Computed values

formula & symmetry & case & theory & remark & result \\
\hline
PdZrSi & Pnma & tin on the palladium site (Sn$_{\mathrm{Pd}}$), 1 in 8 & HSE06 & - & substitution energy 3.0 eV \\
chalcopyrite AlCuSe$_{2}$ & - & tantalum on the copper site (Ta$_{\mathrm{Cu}}$), 1 in 8 & PBEsol+SOC & doubtful: the moment doesn't fit the electron count, so bands are partly filled on this k-mesh & cell spin magnetic moment 3.856 μ_B; maximum spin magnetic moment on a single atom 1.711 μ_B; largest absolute orbital contribution to an atom's magnetic moment 0.256 μ_B \\
MnSr$_{3}$N$_{3}$ & P6$_{3}$/m & phosphorus on the nitrogen site (P$_{\mathrm{N}}$), 1 in 12 & WC & doubtful: it includes the strain energy of another functional's geometry & substitution energy 1.5 eV \\
Pd$_{2}$Ca$_{3}$As$_{4}$ & C2/m & neutral calcium antisite on the palladium site (Ca$_{\mathrm{Pd}}$), 36-atom cell & mTASK & - & density of states within about 0.4 eV of the Fermi energy 0.225 states/eV per atom \\
FePdNi2Pt & P1 & - & EAM (force field) & - & modulus of rigidity (Hill average) 49.51 GPa; modulus of elasticity (Hill average) 136.3 GPa; highest zone-center phonon frequency of the computed cell 270.3 cm-1; ΔH$_{mix}$ relative to FePdNi$_{3}$ (P$\bar{1}$) and FePdPt$_{3}$ (P$\bar{1}$) -28.05 meV per atom; Poisson's ratio from the Hill-averaged bulk and shear moduli 0.377; longitudinal wave speed c$_{L}$ in a polycrystal 4.436 km/s \\
MgZrTa2O8 & P2 & neutral Mg-on-Ta antisite (site 2 of 2), 24-atom cell, from the pure elements & r²SCAN & doubtful & formation energy 9.0 eV \\
HgAuKS$_{2}$ & P$\bar{1}$ & - & HSE06 & - & calculated widest gap in the density of states around E$_{F}$ 2.520 eV; calculated HOMO-LUMO gap 2.520 eV \\
CoCaSb$_{2}$ & P4/nmm & (100) facet, 8.5 Å film & HSE06 & doubtful: it includes the strain energy of another functional's geometry & E$_{surf}$ 0.5 J/m2 \\
AlAgSe$_{2}$O$_{8}$ & C2/m & tantalum on the selenium site (Ta$_{\mathrm{Se}}$), 1 in 8 & GGA-PBEsol & - & cell spin magnetic moment 1 μ_B; maximum spin magnetic moment on a single atom 0.259 μ_B \\
MnSrSi & P4/nmm & - & PBEsol+DMFT & - & maximum long-time d-shell magnetic moment in the paramagnetic phase 2.436 μ_B; maximum short-time (τ = 0) d-shell moment 2.915 μ_B \\
CoUBa$_{2}$S$_{6}$ & Fm$\bar{3}$m & - & AM05 & - & density of states within about 0.4 eV of the Fermi energy 0.695 states/eV per atom; spin polarisation in the vicinity of the Fermi level 43.31 %; maximum spin magnetic moment on a single atom 0.563 μ_B \\
In$_{4}$HgP$_{4}$S & R3m & cadmium on the indium site (Cd$_{\mathrm{In}}$) (site 2 of 4), 1 in 16 & HSE06 & - & substitution energy 1.4 eV \\
FeLaBa$_{2}$O$_{6}$ & Fm$\bar{3}$m & - & r2SCAN+rVV10 & not the ground state & maximum spin magnetic moment on a single atom 2.567 μ_B \\
InNbTa & I4mm & neutral vacancy on the indium sublattice (V$_{\mathrm{In}}$), 27-atom cell & HSE06 & - & density of states within about 0.4 eV of the Fermi energy 0.587 states/eV per atom \\
Ru$_{7}$Hf$_{4}$Ge$_{6}$ & Im$\bar{3}$m & niobium on the hafnium site (Nb$_{\mathrm{Hf}}$), 1 in 8 & LDA & - & density of states within about 0.4 eV of the Fermi energy 0.586 states/eV per atom \\
Ni7Al & I4/mmm & (100) surface, 7.0 Å film & HSE06 & - & calculated bandgap energy 0.0 eV \\